Calculated properties

Compound; Case; Functional; Remark; Initial-state O 1s core-level binding energy shift relative to the O average in the defect-free film [eV]; Initial-state oxygen 1s core-electron binding energy minus that of the same atom without the defect [eV]
amorphous InGaZnO4 quenched at 270 K/ps; "O atom (bonded to 1 In and 2 Ga; 3.48 Å from the defect) at interstitial H (charge -1; as a hydroxyl; nearest metals Zn at 2.4 Å, Ga at 2.4 Å, Ga at 2.5 Å, In at 2.7 Å and Zn at 2.7 Å)"; r2SCAN; "not checked against measurements; a learned potential made the glass; the structure isn't a minimum in HSE06; it may ionize in a larger cell; metals trap two of the electrons, and in HSE06 such forms are almost never as stable as charge +1; without the cell's charged background, about 0.2 eV higher per unit of positive charge; with the core hole its sign may differ"; 0.26; -0.03